compound; space group; system; theory; remark; result
Ta₂Pd; I4/mcm, no. 140; -; GGA-PBEsol; without LO-TO splitting; highest-frequency Γ mode without LO–TO splitting 338 1/cm
CdZn₃SeTe₃; Amm2, no. 38; biaxially strained by +1% in the (010) plane, cell otherwise fixed; DFT-LDA; -; "total energy per atom referenced to zero strain 2.138 meV per atom; mean in-plane stress (negative in compression) 1.233 GPa"
PtRhIn₂; P4/mmm, no. 123; -; r²SCAN; doubtful; average Fermi velocity 7.044 10⁵ m/s
Co₃PtNi₂; P3m1, no. 156; -; GGA-PBEsol; -; ΔEf 0.06 eV per atom
Zr2Pd2LiAg; Amm2; -; HSE; doubtful: the cell and its end members may not have kept one structure; alloy formation enthalpy from the I4mm parent compounds ZrPdAg and ZrPdLi -19.43 meV per atom
Ti₂V₃S₄Se₆; P3m1, no. 156; with the lattice vectors of Ti₂Sn₃S₄Se₆; rVV10; -; computed Eg 0.00 eV
Ag₂Zn₂TeO₆; C2/m, no. 12; -; r²SCAN; -; ΔEf -1.05 eV per atom
Mg2Hg2SeTe3; P3m1; on the lattice of Cd2Hg2SeTe3; MACE-MPA-0 (machine-learned potential); without LO-TO splitting; highest-frequency Γ mode without LO–TO splitting 242 1/cm
ZrTa₃B₄; Pmm2, no. 25; -; GGA-PBEsol; -; incompressibility 267 GPa
Rh3Pt; I4/mmm; -; rev-vdW-DF2; -; volume 14.3 Å³ per atom
Ga₃AlPAs₃; Pmm2, no. 25; -; GGA-PBEsol; -; lowest optical phonon frequency at Γ (imaginary shown as negative) 66.86 1/cm
ZrMoNbN₃; P3m1, no. 156; -; HSE; without LO-TO splitting; highest-frequency Γ mode without LO–TO splitting 587 1/cm